{"formula": "Eu3STe2", "sg": "P-3m1", "xc": "DFT-PBE", "bulk modulus [GPa]": 38}
{"formula": "cubic LaIn3", "sg": "Pm-3m", "xc": "DFT-PBEsol", "bulk modulus [GPa]": 59}
{"formula": "skutterudite IrP3", "sg": "Im-3", "xc": "DFT (r2SCAN)", "bulk modulus [GPa]": 183}
{"formula": "tetragonal Mn5Co4Pd", "sg": "P4/m", "xc": "MACE-MPA-0 (machine-learned potential)", "bulk modulus [GPa]": 169}
{"formula": "FeMoPSb", "sg": "P3m1", "xc": "MACE-MPA-0 (machine-learned potential)", "bulk modulus [GPa]": 119}
{"formula": "CdCu3S2Se2", "sg": "P3m1", "case": "at 8 GPa", "xc": "MACE-MPA-0 (machine-learned potential)", "bulk modulus [GPa]": 97}
{"formula": "In4As3P", "sg": "P-43m", "xc": "GFN1-xTB (tight binding)", "bulk modulus [GPa]": 56}
{"formula": "cubic SrSnO3", "xc": "DFT-PBE", "bulk modulus [GPa]": 144}
{"formula": "orthorhombic La2WO6", "sg": "Ccce", "xc": "PET-OMAD-S (machine-learned potential)", "bulk modulus [GPa]": 35}
{"formula": "TiTaSi2", "sg": "Pmm2", "xc": "MACE-MPA-0 (machine-learned potential)", "bulk modulus [GPa]": 115}
{"formula": "ZrCu2Ag", "sg": "Fm-3m", "xc": "DFT-PBEsol", "bulk modulus [GPa]": 140}
{"formula": "monoclinic MgCd2HgTe4", "sg": "Pm", "xc": "PET-OMat-S (machine-learned potential)", "bulk modulus [GPa]": 34}
{"formula": "InAl3O6", "sg": "R-3", "xc": "MACE-MPA-0 (machine-learned potential)", "bulk modulus [GPa]": 206}
{"formula": "orthorhombic RbTeSeO6", "sg": "Imma", "xc": "SevenNet-l3i5 (machine-learned potential)", "bulk modulus [GPa]": 102}
{"formula": "tetragonal WTeO6", "sg": "P4/mmm", "xc": "PET-OMat-S (machine-learned potential)", "bulk modulus [GPa]": 182}
{"formula": "tetragonal PbGeO2", "sg": "P4mm", "xc": "rev-vdW-DF2", "bulk modulus [GPa]": 42}
{"formula": "tetragonal HfCoNiSi2", "sg": "I-4m2", "xc": "SevenNet-0 (machine-learned potential)", "bulk modulus [GPa]": 174}
{"formula": "cubic ScTi3N4", "sg": "Pm-3m", "case": "cell parameters taken from ScAl3N4", "xc": "DFT-PBEsol", "bulk modulus [GPa]": 347}
{"formula": "PdCo2Pt3Ni2", "sg": "P4mm", "xc": "MACE-MPA-0 (machine-learned potential)", "bulk modulus [GPa]": 213}
{"formula": "HfTaC2", "sg": "P4/mmm", "xc": "DFT-PBEsol", "bulk modulus [GPa]": 301}
{"formula": "In2PAs", "sg": "F-43m", "xc": "GFN1-xTB (tight binding)", "bulk modulus [GPa]": 60}
{"formula": "ScTaC2", "sg": "R-3m", "xc": "DFT-PBE", "bulk modulus [GPa]": 238}
{"formula": "trigonal SrZn2PAs", "sg": "P3m1", "xc": "MACE-MPA-0 (machine-learned potential)", "bulk modulus [GPa]": 62}
{"formula": "rock-salt YP", "sg": "Fm-3m", "xc": "DFT-PBE", "bulk modulus [GPa]": 86}